- monoclinic HfO2 (P2_1/c), Au incorporated on the Hf sublattice (Au_Hf), net spin 0 μB at charge -1 and 1 μB at charge -2: hybrid DFT (HSE06) (remark: the host also self-traps holes; such values missed their lab check) emission width at 0 K (hole capture at charge -2) 0.57 eV
- 4H-SiC, W interstitial (W_i), net spin 1 μB at charge +1 and 0 μB at charge 0: DFT (r2SCAN) (remark: such values missed their lab check) emission width at 0 K (electron capture at charge +1) 0.33 eV, emission width at 0 K (hole capture at charge 0) 0.37 eV
- α-quartz SiO2 (P3_221), Ir interstitial (Ir_i), net spin 2 μB at charge +1 and 1 μB at charge 0, in a metastable form at charge +1: DD-r2SCAN (remark: such values missed their lab check) emission width at 0 K (hole capture at charge 0) 0.54 eV
- Si-I, Sn–vacancy defect pair (Sn_Si–Vac_Si), net spin 2 μB at charge 0 and 1 μB at charge -1: DD-r2SCAN (remark: it has rearranged away from the named sites; the spin is unsure; such values missed their lab check) emission width at 0 K (electron capture at charge 0) 0.08 eV, emission width at 0 K (hole capture at charge -1) 0.08 eV
- β-Si3N4 (P6_3/m), Zn incorporated on the Si sublattice (Zn_Si), net spin 1 μB at charge -1 and 0 μB at charge -2: HISS (remark: such values missed their lab check) emission width at 0 K (electron capture at charge -1) 0.67 eV, emission width at 0 K (hole capture at charge -2) 0.61 eV